Simulation summary

cubic perovskite BaMoO3 by PBEsol → Poisson's ratio (Hill average) 0.281, longitudinal speed of sound in a polycrystal 6.784 km/s, transverse speed of sound in a polycrystal 3.745 km/s, elastic Debye temperature 529.6 K
tetragonal Sr2AgO4 [I4/mmm], uniaxial ε_[100] = +1.5%, ε_⊥ = 0 by PET-OMat-S (machine-learned potential) → energy relative to the unstrained cell 1.979 meV/atom, uniaxial stress, positive in tension 2.717 GPa